formula & functional & remark & log10 of the rate constant in cm³ molecule⁻¹ s⁻¹ (100 °C, high-pressure limit) & log10 of the rate constant in cm³ molecule⁻¹ s⁻¹ (200 °C, high-pressure limit) & log10 of the rate constant in cm³ molecule⁻¹ s⁻¹ (300 °C, high-pressure limit) & log10 of the rate constant in cm³ molecule⁻¹ s⁻¹ (400 °C, high-pressure limit) \\
\hline
the gas-phase ligand exchange GaF3 + SiH2I2 → GaF2I + SiH2FI & transition-state theory with Eckart tunneling on PBE0-D3(BJ)//ωB97X-D3(BJ) & not checked against measurements; overstated, as the saddle lies below the reactants & -9.7 & -10.2 & -10.9 & -11.4 \\